{"compound": "eta-AuSn4", "space_group": "Ccce, orthorhombic", "system": "(001) surface, 13.0 Å film", "method": "PET-MAD-S 1.6 (machine-learned potential)", "E_surf [J/m^2]": 0.44}